{"compound": "bare (100) face of TiN", "system": "reaction Ru(EtCp)2 → C14H17Ru* + H* (by C-H scission, on the surface's metal atoms; Ru(EtCp)2 = bis(ethylcyclopentadienyl)ruthenium) at a full inhibitor layer of isopropanol (bound by iPrOH → C3H7O* + ½ H2; 5.0 per nm²), less one molecule per cell,, supercell area of 1.78 nm²", "method": "r2SCAN+rVV10", "Bader partial charge on the reacting C atom in the transition-state structure [e]": -0.33, "Bader partial charge on the reacting H atom in the transition-state structure [e]": -0.23}
{"compound": "InGaZnO4 (amorphous)", "system": "In atom (bonded to 5 O; 2.81 Å from the defect) at an O vacancy holding one H (charge -1; as H on metal; the missing O was bonded to 3 In and 1 Zn; nearest metals In at 2.1 Å, Zn at 2.3 Å, In at 2.5 Å, In at 2.8 Å and Ga at 3.0 Å)", "method": "r2SCAN", "remark": "not checked against measurements; a learned potential made the glass; it may ionize in a larger cell; metals trap two of the electrons, and in HSE06 such forms are almost never as stable as charge +1; includes a lasting rearrangement of the glass; without the cell's charged background, about 0.2 eV higher per unit of positive charge; with the core hole its sign may differ", "In 1s binding energy shift in the initial-state approximation, relative to the In mean in the pristine film [eV]": 0.48, "initial-state In 1s core-level binding energy shift relative to the same atom in the defect-free structure [eV]": 0.20}
{"compound": "OH-containing amorphous SiO2 (OH/Si molar ratio 1/6, cell composition Si36O75H6)", "system": "one He atom, most stable site in a single supercell, center 2.98 Å from the nearest unperturbed host atom, shortest guest–host distance d(He–O) = 2.98 Å", "method": "rev-vdW-DF2 on r2SCAN+rVV10 geometries", "remark": "not checked against measurements; the glass is a bond-switching model", "solution energy (relative to the free gas, negative if bound) [eV]": -0.05}
{"compound": "reaction BH2(NH3)(g) + e⁻ → BH2(g) + NH3⁺(g) + 2e⁻", "method": "ωB97M-V//ωB97X-D3(BJ)", "remark": "not checked against measurements", "0 K thermochemical threshold energy [eV]": 11.41}
{"compound": "TS of the ligand exchange SiHCl3(g) + Al(C2H5)3(g) → SiHCl2CH2CH3(g) + Al(C2H5)2Cl(g)", "system": "singlet-state reaction", "method": "ωB97X-D3(BJ)", "length of the forming Al–Cl bond [Å]": 2.26, "Mayer bond order of the incipient Al···Cl bond": 0.65}
{"compound": "one Ni atom on a perfect, vacancy-free 1T-PtSe2 ML sheet (freestanding)", "method": "RPBE on r2SCAN+rVV10 geometries", "remark": "not checked against measurements; may not be converged", "penetration barrier through the sheet from the landing site [eV]": 1.27}
{"compound": "Mo5Ge3", "space_group": "I4/mcm", "system": "r2SCAN structure", "method": "r2SCAN + spin-orbit coupling", "areal ballistic conductance for transport normal to the (001) plane [×10¹⁵ S/m²]": 0.492, "areal ballistic conductance for transport normal to the (100) plane [×10¹⁵ S/m²]": 0.421, "areal ballistic conductance for transport normal to the (110) plane [×10¹⁵ S/m²]": 0.393, "areal ballistic conductance for transport normal to the (101) plane [×10¹⁵ S/m²]": 0.471, "areal ballistic conductance for transport normal to the (111) plane [×10¹⁵ S/m²]": 0.460}
{"compound": "isolated neutral Na–Ir atom pair", "system": "lowest-energy state found, with respect to the isolated atoms", "method": "scalar-relativistic ωB97M-V", "remark": "not checked against measurements", "pair potential V(r) at r = 0.25 Å [eV]": 8065.9, "pair potential V(r) at r = 0.3 Å [eV]": 5141.3, "pair potential V(r) at r = 0.35 Å [eV]": 3440.1, "pair potential V(r) at r = 0.4 Å [eV]": 2397.1, "pair potential V(r) at r = 0.45 Å [eV]": 1715.9, "pair potential V(r) at r = 0.5 Å [eV]": 1246.1}